{"compound": "FeAu2In", "space_group": "#47", "system": "+1.5% uniaxial strain along [100]", "method": "DFT-HSE06", "volume [Å³ per atom]": 17.6}